First-principles data

When Rh5GeSi2 (space group Pbam) is calculated with r²SCAN, the L* (CIELAB colour) is 79, the a* coordinate in CIELAB color space is 0.00, the color parameter b* is 3 and the C* is 3. We ran r²SCAN on Y3AuZn8 (space group R3m, No. 160) and found that its L* (CIELAB colour) is 82, its a* coordinate in CIELAB color space is 2, its color parameter b* is 3 and its C* is 3. We ran r2SCAN+rVV10 on NdSb2 (neodymium diantimonide) (space group Cmce, No. 64) and found that its L* (CIELAB colour) is 71, its a* coordinate in CIELAB color space is 3, its color parameter b* is 1 and its C* is 3. When CaLa2Ni (space group Cmcm) is calculated with r²SCAN, the L* (CIELAB colour) is 80, the a* coordinate in CIELAB color space is -1, the color parameter b* is 5 and the C* is 6. We ran r²SCAN on Hf3CoPd2Zn3 (space group P-62m) and found that its L* (CIELAB colour) is 75, its a* coordinate in CIELAB color space is 1, its color parameter b* is -1 and its C* is 1. When Sc3Pd2Ag3 (space group P-62m) is calculated with r²SCAN, the L* (CIELAB colour) is 79, the a* coordinate in CIELAB color space is -1, the color parameter b* is 14 and the C* is 14. When Ni3CuAl4 (space group P4/mmm, No. 123) is calculated with r²SCAN, the L* (CIELAB colour) is 77, the a* coordinate in CIELAB color space is -9, the color parameter b* is -2 and the C* is 9. When TiPtSi (space group P21/m) is calculated with r²SCAN, the L* (CIELAB colour) is 78, the a* coordinate in CIELAB color space is 0.00, the color parameter b* is 5 and the C* is 5. We ran r²SCAN on Ti3PtC (space group R-3c, No. 167) and found that its L* (CIELAB colour) is 73, its a* coordinate in CIELAB color space is -2, its color parameter b* is -2 and its C* is 2. We ran r²SCAN on Sc2Pd6Ga (space group R-3m, No. 166) and found that its L* (CIELAB colour) is 81, its a* coordinate in CIELAB color space is 1, its color parameter b* is 0.00 and its C* is 1. When Sc2RhPd (space group P4/mmm) is calculated with r²SCAN, the L* (CIELAB colour) is 72, the a* coordinate in CIELAB color space is 0.00, the color parameter b* is 20 and the C* is 20. We ran r²SCAN on Mg6RhCu2 (space group P-3m1, No. 164) and found that its L* (CIELAB colour) is 88, its a* coordinate in CIELAB color space is 0.00, its color parameter b* is 1 and its C* is 1. When CaZn (space group Cmcm, No. 63) is calculated with r²SCAN, the L* (CIELAB colour) is 88, the a* coordinate in CIELAB color space is 0.00, the color parameter b* is 5 and the C* is 5. When Cu2GaAl2 (space group Pmmn) is calculated with r²SCAN, the L* (CIELAB colour) is 83, the a* coordinate in CIELAB color space is -1, the color parameter b* is -3 and the C* is 3. When Sc5ZrPd4 (space group P4/mmm, No. 123) is calculated with r²SCAN, the L* (CIELAB colour) is 77, the a* coordinate in CIELAB color space is 3, the color parameter b* is 16 and the C* is 16. When CrMnFe (space group I4mm, No. 107) is calculated with r²SCAN, the L* (CIELAB colour) is 78, the a* coordinate in CIELAB color space is 1, the color parameter b* is 0.00 and the C* is 1. We ran r²SCAN on Ca2IrPd3Ge4 (space group P-4m2, No. 115) and found that its L* (CIELAB colour) is 82, its a* coordinate in CIELAB color space is -5, its color parameter b* is 13 and its C* is 14. When Ba2SrPt7B2 (space group R-3m, No. 166) is calculated with r²SCAN, the L* (CIELAB colour) is 76, the a* coordinate in CIELAB color space is 3, the color parameter b* is 4 and the C* is 5. We ran r²SCAN on La2InGe2 (space group P4/mbm) and found that its L* (CIELAB colour) is 78, its a* coordinate in CIELAB color space is 0.00, its color parameter b* is 4 and its C* is 4. We ran r²SCAN on Y3PbC (space group Pm-3m, No. 221) and found that its L* (CIELAB colour) is 73, its a* coordinate in CIELAB color space is 0.00, its color parameter b* is 7 and its C* is 7. When CaLaZn2Ga2 (space group P-3m1, No. 164) is calculated with r²SCAN, the L* (CIELAB colour) is 79, the a* coordinate in CIELAB color space is 1, the color parameter b* is 7 and the C* is 7. When Sc2RhSi2 (space group C2/m) is calculated with r²SCAN, the L* (CIELAB colour) is 74, the a* coordinate in CIELAB color space is 0.00, the color parameter b* is 1 and the C* is 1. We ran r²SCAN on NaEuTl2 (space group Fm-3m, No. 225) and found that its L* (CIELAB colour) is 87, its a* coordinate in CIELAB color space is 0.00, its color parameter b* is 10 and its C* is 10. We ran r²SCAN on Ba3Zn11 (space group Immm, No. 71) and found that its L* (CIELAB colour) is 78, its a* coordinate in CIELAB color space is 2, its color parameter b* is -2 and its C* is 3. We ran r²SCAN on La2Pt4AlSn3 (space group P-4m2, No. 115) and found that its L* (CIELAB colour) is 74, its a* coordinate in CIELAB color space is -6, its color parameter b* is 8 and its C* is 10. We ran r²SCAN on Zr3Pd2In (space group P4/mmm, No. 123) and found that its L* (CIELAB colour) is 76, its a* coordinate in CIELAB color space is 2, its color parameter b* is 13 and its C* is 13. When YCu8Zn4 (space group I4/mmm, No. 139) is calculated with r²SCAN, the L* (CIELAB colour) is 86, the a* coordinate in CIELAB color space is 7, the color parameter b* is 8 and the C* is 10. When TiTaB3 (space group Cmcm, No. 63) is calculated with r²SCAN, the L* (CIELAB colour) is 77, the a* coordinate in CIELAB color space is 1, the color parameter b* is 2 and the C* is 2. When ZrTiCu4 (space group P4/mmm, No. 123) is calculated with r²SCAN, the L* (CIELAB colour) is 77, the a* coordinate in CIELAB color space is -1, the color parameter b* is 4 and the C* is 4. When YIr2Al10 (space group Cmcm, No. 63) is calculated with r²SCAN, the L* (CIELAB colour) is 81, the a* coordinate in CIELAB color space is -1, the color parameter b* is 0.00 and the C* is 1. When CuAu2ZnGa (space group P2_1/m, No. 11) is calculated with r²SCAN, the L* (CIELAB colour) is 87, the a* coordinate in CIELAB color space is 1, the color parameter b* is 3 and the C* is 3. When Ni2SbSe2 (space group P63/mmc) is calculated with r2SCAN+rVV10, the L* (CIELAB colour) is 76, the a* coordinate in CIELAB color space is 0.00, the color parameter b* is -5 and the C* is 5.